DFT results

Compound, Space group, System, Functional, Remark, Result
TeS2, C2, -, HSE06+D3(BJ), -, calculated bandgap 1.7 eV
Ga5PAs4, #119, "(1 0 0) surface, 4.0-Å-thick slab", r2SCAN, -, electron affinity χ 3.6 eV
cubic perovskite BaZrO3, -, "silicon substitutional on oxygen, 16.7% Si substitution", r2SCAN, -, average of the 2 shortest interatomic distances from the doping site 2.696 Å; change in average atomic volume 13.78 %
HPbOI, Pnma, "(010) surface, 6.3 Å film", PBEsol, -, γ_surf 0.3 J/m²
CrPd3Au, C2/c, "(110) surface, 8.6 Å film", PBEsol, not the ground state, average DOS within approximately ±0.2 eV of the Fermi level 1.121 states/eV per atom; spin polarization P close to the Fermi level 59.56 %; maximum spin magnetic moment on a single atom 3.356 μ_B
Rh5In7, I4mm, "neutral Rh vacancy (10-fold site), 36-atom cell", HSE12, -, average DOS within approximately ±0.4 eV of the Fermi level 0.387 states/eV per atom
KLuO2, P63/mmc, -, PBEsol, -, K0 93 GPa
W3Te4, -, "(10-11) film, about 14 Å thick, with Se for the outermost Te", PBEsol, -, mean NN distance 2.668 Å; vertical distance between the top and bottom atoms 11.99 Å; nearest-neighbour distance from a substitution site to the rest of the slab 2.536 Å